1. Cu4(SO4)Te (P213): DD-r2SCANH with spin-orbit coupling calculated band gap Eg 1.51 eV
2. orthorhombic AlS6Y3 (Pnnm), (310) face: DFT (r2SCAN) (remark: may be polar) surface energy 0.88 J/m2
3. monoclinic LuP3O9 (lutetium metaphosphate) (Cc): DFT (r2SCAN) formation energy from the elements -2.71 eV/atom
4. monoclinic O9P2Te2 (Cc): r2SCAN with the gap of HSE06, with independent particles film extinction coefficient at 365 nm 0.00, film RI at 365 nm 2.02
5. triclinic Cr8O21 (P-1), gap: own, wavelength: 612, thickness: 500: r2SCAN with independent particles and r2SCAN's gap, at long wavelengths static refractive index in the independent-particle approximation 2.53, IPA birefringence Δn(0) in the static limit 0.134
6. tetragonal IrLaSi3 (I4mm): DFT (r2SCAN) formation energy from the elements -0.89 eV/atom
7. rhombohedral BiCHf2 (R-3m), (0001) face: DFT (r2SCAN) surface energy 0.68 J/m2
8. rhombohedral Mn3Ni2O8 (R-3m), temperature: 300: Boltzmann equation in r2SCAN+U (remark: without scattering by spins) κl,avg at T = 300 K from r²SCAN+U 18.73 W/(m·K), lattice thermal conductivity along the least conductive direction at 300 K (BTE, r2SCAN+U) 9.06 W/(m·K), lattice thermal conductivity anisotropy κ_max/κ_min at 300 K (r2SCAN+U, BTE) 2.60